Simulation summary

ScTi₂O₅ in #9 by r²SCAN+U -> mean atomic volume 11.3 Å3/atom
V5Se4S4 in C2/m by r²SCAN+rVV10 -> mean atomic volume 18.4 Å3/atom
Pt₂CuSn₄ in #166 by r²SCAN+rVV10 -> mean atomic volume 21.0 Å3/atom
LiBa₂Cu in #194 by vdW-DF-cx -> mean atomic volume 36.7 Å3/atom
L10 AgAu in #123 by r2SCAN -> mean atomic volume 17.4 Å3/atom
NdBiAl₂O₆ in #146 by HSE06 -> mean atomic volume 10.7 Å3/atom
LuY₇Pd₄₀Sn₈ in #139, spin-unpolarized by r2SCAN -> mean atomic volume 17.9 Å3/atom
ZrNi₂ZnAl₄ in #139 by r2SCAN -> mean atomic volume 14.4 Å3/atom